First-principles data

With transition-state theory on CCSD(T)//PBE0-D3(BJ), we obtain for the gas-phase reaction MoCl4(NCMe)2 + H2 → MoHCl3(NCMe)2 + HCl (NCMe: acetonitrile) (remark: not checked against measurements; oxidative addition wasn't searched) a log10 of the pseudo-first-order rate coefficient (s⁻¹) at 200 °C under 100 Pa of the co-reactant of -10.1, a log10 of the pseudo-first-order rate coefficient (s⁻¹) at 300 °C under 100 Pa of the co-reactant of -7.6 and a log10 of the pseudo-first-order rate coefficient (s⁻¹) at 400 °C under 100 Pa of the co-reactant of -5.8.
Calculations on the gas-phase reaction Ga(iPr-amd)3 + H2O → Ga(OH)(iPr-amd)2 + HiPr-amd (iPr-amd: N,N'-diisopropylacetamidinato) with transition-state theory on r2SCAN-D4//PBE0-D3(BJ) (remark: not checked against measurements; the barrier from the reactants' complex may be much higher) yield a log10 of the pseudo-first-order rate coefficient (s⁻¹) at 200 °C under 100 Pa of the co-reactant of -1.4, a log10 of the pseudo-first-order rate coefficient (s⁻¹) at 300 °C under 100 Pa of the co-reactant of -0.9 and a log10 of the pseudo-first-order rate coefficient (s⁻¹) at 400 °C under 100 Pa of the co-reactant of -0.4.